* CuGaAl(100) surface [P4/nmm], slab thickness = 22.4 Å: HSE theoretical energy gap 0.00 eV